rhombohedral GeTe (112̄0)/NiO (100) by r2SCAN+rVV10 with HSE06 band edges => valence offset (film less substrate) 1.34 eV, conduction offset (film less substrate) -2.58 eV
monolayer SnSe stacked on monolayer GaSe by r2SCAN+rVV10 with HSE06 band edges => electron barrier from the lower sheet into the upper 0.188 eV
LaGaO₃/NaNbO₃ interface (substrate: LaGaO₃(001)) by a dielectric-dependent hybrid with spin–orbit coupling (remark: this method failed a lab check: barrier for electrons) => electron barrier from the first layer into the second -2.322 eV
RhSn on Ge(110) by r2SCAN meta-GGA => interface energy 0.67 J/m²
Pd (111)/Ti₂N (101) (anti-rutile type) stack by r2SCAN+rVV10 (remark: this method failed its lab check) => work of separation 4.12 J/m², work of adhesion (at most twice the metal's surface energy) 3.78 J/m², contact angle 0 degrees
Ti₃Nb/ZrO₂ gate stack by r2SCAN meta-GGA (remark: a learned potential made the glass) => work function of the parted electrode 3.661 eV, unrelaxed work of separation 4.560 J/m²
interstitial H at the Ti(0001)/4H-SiC(0001) interface, impurity sheet density 3.05×10¹⁴ cm⁻² by HSE06 hybrid DFT (remark: an idealized interface; the same calculation in r2SCAN failed its lab check on Si and Ge) => shift of the electron barrier (doped less clean) -0.04 eV
crystalline Hf₃TaN₄/Al₂O₃ gate stack, with 2 O/nm² at the interface by r2SCAN with HSE06 band edges (remark: a learned potential made the glass; doubtful) => hole barrier 4.452 eV
Ba₃P₂O₈ (0001)/AlGaAs₂ (100) [zincblende (110)] interface by r2SCAN+rVV10 => work of separation 0.21 J/m², shortest distance across 3.49 Å, interface dipole -0.45 eV
largely disordered Tl₃Ni/HfO₂ gate stack, with 2 O/nm² at the interface by r2SCAN meta-GGA (remark: a learned potential made the glass) => work function of the parted electrode 3.958 eV, unrelaxed work of separation 1.483 J/m²
amorphous Ta0.8Ga0.2O2.3 on 4H-SiC by dielectric-dependent PBE0 (remark: a learned potential made the glass) => computed insulator gap 5.778 eV
ScTe (101̄1)/MgO (100) interface by r2SCAN+rVV10 => shortest distance across 2.11 Å, interface dipole 2.09 eV
Pb (001)/CoSi (001) (FeSi type) stack by r2SCAN+rVV10 => work of separation 1.57 J/m², work of adhesion (at most twice the metal's surface energy) 0.93 J/m², contact angle 0 degrees, spacing 2.14 Å
YRh₂ (100)/HfO₂ (010) [Pbca] stack by r2SCAN+rVV10 with HSE06 band edges (remark: this method failed a lab check: a barrier's change between two metals on one substrate) => electron barrier 2.10 eV, hole barrier 3.91 eV
CaCN₂ (112̄0)/Ba₃P₄ (010) interface by r2SCAN+rVV10 => work of separation 0.95 J/m², shortest distance across 2.74 Å, interface dipole -0.36 eV
V₈N (100)/SrMg₂N₂ (101̄1) interface by r2SCAN+rVV10 => shortest distance across 1.82 Å, interface dipole 3.19 eV
Cd3W on amorphous ZrO2 by r2SCAN meta-GGA (remark: a learned potential made the glass) => work function of the parted electrode 3.837 eV, unrelaxed work of separation 0.609 J/m²
Nb(110) on Nb2O5(111) (B-type pentoxide structure) by r2SCAN+rVV10 (remark: this method failed its lab check) => work of separation 2.58 J/m², work of adhesion (at most twice the metal's surface energy) 2.58 J/m², contact angle 88 degrees
Al₄C₃ (0001)/KPrS₂ (0001) interface by r2SCAN+rVV10 => work of separation 0.21 J/m², shortest distance across 3.08 Å, interface dipole 0.46 eV
I4/mcm BaTe2(112) on P-3m1 AgScSe2(10-10) by r2SCAN+rVV10 with HSE06 band edges => valence offset (film less substrate) 0.11 eV, conduction offset (film less substrate) -0.16 eV
NiAl(110) on W-ended W2B(001) (CuAl2 structure) by r2SCAN+rVV10 => work of separation 4.42 J/m², work of adhesion (at most twice the metal's surface energy) 4.00 J/m², contact angle 0 degrees, spacing 2.19 Å
R3c LiNbO3(11-20) on P42/mnm TiO2(100) by r2SCAN+rVV10 => work of separation 2.30 J/m², shortest distance across 1.82 Å, interface dipole -0.34 eV
ZrZn on a ZnO (101̄0) substrate by r2SCAN meta-GGA => interface energy -1.64 J/m²
Ba₂OTe (001)/Ar (100) interface by r2SCAN+rVV10 => work of separation 0.14 J/m², shortest distance across 4.17 Å, interface dipole 0.24 eV